- monoclinic W3MoS4O4 (Pm, No. 6): HSE06+D3(BJ) hole conductivity effective mass (directional harmonic mean) 0.467 m_e, Voigt–Reuss–Hill shear modulus 61.83 GPa, Young's modulus E in the Hill approximation 153.4 GPa, highest Gamma-point phonon wavenumber of the calculated cell 669.1 cm^-1, excess enthalpy over a mechanical mixture of Pmm2 W3MoS8 and Pmm2 W3MoO8 59.94 meV/atom, Poisson's ratio from the Hill-averaged bulk and shear moduli 0.241
- tetragonal SrPt2As2 (I4/mmm, No. 139): PBEsol (ρλ)_c 23.41 10⁻¹⁶ Ω m², Poisson's ratio from the Hill-averaged bulk and shear moduli 0.364, longitudinal sound velocity vl (polycrystalline) 3.869 km/s, aggregate shear-wave velocity VS 1.789 km/s, Debye temperature ΘD from the average sound velocity 220.7 K
- tetragonal Co2MnFe (P4/mmm, No. 123): PET-OMat-S (machine-learned potential) highest Gamma-point phonon wavenumber of the calculated cell 306.6 cm^-1, excess enthalpy over a mechanical mixture of Pm-3m CoFe and Pm-3m CoMn 0.496 meV/atom
- cubic aluminum nitride (F-43m, No. 216), +2.4% shear, axes [001] and [110]: r2SCAN energy relative to the unstrained structure 3.684 meV/atom, shear stress σs 4.717 GPa
- monoclinic In4N2PSb (Cm, No. 8): HSE06 V/N 22.1 Å3/atom
- tetragonal Hf2PdSb3 (P-4m2, No. 115): r2SCAN N(E) within ~0.2 eV of EF 0.480 states/eV per atom, unscreened plasma energy averaged over polarisation directions 3.959 eV, in-plane Drude plasma frequency 4.731 eV, direction-averaged ρλ 20.40 10⁻¹⁶ Ω m², ρλ perpendicular to the c-axis 14.93 10⁻¹⁶ Ω m²
- tetragonal MgSc2CSn (P4/mmm, No. 123): r2SCAN (remark: without LO-TO splitting) highest-frequency Γ mode without LO–TO splitting 597 cm^-1
- orthorhombic Ta2MoSi6 (C222, No. 21): PBEsol V/N 14.0 Å3/atom
- orthorhombic MgScNO (Pmma, No. 51): MACE-MPA-0 (machine-learned potential) B0 126 GPa
- tetragonal TiMoRu3Co3 (P-4m2, No. 115): PBEsol B0 277 GPa
- rhombohedral Sn2MoSiO6 (R3, No. 146): r2SCAN (remark: doubtful: it includes the strain energy of another functional's geometry) formation enthalpy -1.97 eV/atom
- orthorhombic CaAg3Ga2 (Cmmm, No. 65): LDA N(E) within ~0.2 eV of EF 0.332 states/eV per atom
- Cu2ZrP2 (P-3m1), +4.5% uniaxial strain along [0001]: MS-PBEl V/N 15.7 Å3/atom
- cubic PdNiInSn (F-43m, No. 216): rev-vdW-DF2 N(E) within ~0.2 eV of EF 0.350 states/eV per atom, average Fermi velocity 7.691 10⁵ m/s
- CsNaLiP (R3m): PET-OMAD-S+D3(BJ) (machine-learned potential) V/N 27.2 Å3/atom
- NSe (C2/c), at 2 GPa: HSE06+D3(BJ) calculated minimum direct band gap 2.733 eV
- monoclinic GaAl5P5As (Cm, No. 8), biaxial ε∥ = -1%, (001) plane: HISS calculated energy gap 2.36 eV
- tetragonal KCs2F3 (I4/mmm, No. 139): r2SCAN (remark: doubtful) hole conductivity effective mass (directional harmonic mean) 6.674 m_e
- rhombohedral RbK2LaBr6 (R3, No. 146), biaxial ε∥ = -0.5%, (0001) plane: PBEsol static relative permittivity 5.6
- monoclinic SrScS2Cl (C2/m, No. 12): SCAN+rVV10 (remark: doubtful: it includes the strain energy of another functional's geometry) formation enthalpy -2.31 eV/atom
- orthorhombic In3Ga2As5 (Imm2, No. 44), keeping the In3Ga2P5 lattice: PBEsol calculated minimum direct band gap 0.409 eV
- PtS-type platinum monoxide: PBEsol B0 214 GPa
- cubic Rh7Ga (Fm-3m, No. 225), under uniaxial strain of +2.4% in the [001] direction: PBEsol N(E) within ~0.2 eV of EF 1.056 states/eV per atom, energy relative to the unstrained structure 6.517 meV/atom, σ (uniaxial, tension positive) 6.292 GPa
- NaAu2Cl3 (I4/mmm): PBEsol conduction-band effective mass 0.36 m_e
- Ca2ZnO2ClBr (I4mm): PBEsol static relative permittivity 16.1
- tetragonal Pd2Ni2GeSi (P4mm, No. 99): optB88-vdW N(E) within ~0.4 eV of EF 0.212 states/eV per atom
- ZrTeS4 (P2/m): optB88-vdW (remark: without LO-TO splitting) highest-frequency Γ mode without LO–TO splitting 306 cm^-1
- monoclinic In4BAs3Sb2 (Cm, No. 8): HSEsol calculated energy gap 0.36 eV
- cubic ScFe (Pm-3m, No. 221): PBEsol formation enthalpy -0.05 eV/atom
- rhombohedral Zn2BiSbO6 (R-3, No. 148): PBEsol+U+D3(BJ) hole conductivity effective mass (directional harmonic mean) 1.199 m_e, Voigt–Reuss–Hill shear modulus 55.53 GPa, Young's modulus E in the Hill approximation 147.8 GPa, C11 260.8 GPa, C12 122.6 GPa
- rhombohedral RbErTe2 (R-3m, No. 166), keeping the KErTe2 lattice: PBEsol+SOC total magnetic moment per atom 0.66 μ_B/atom
- monoclinic Zn6S5Te (Cm, No. 8), under uniaxial strain of +2% in the [010] direction, other dimensions fixed: HSE06 lowest zone-center optical phonon frequency (negative if imaginary) 51.12 cm^-1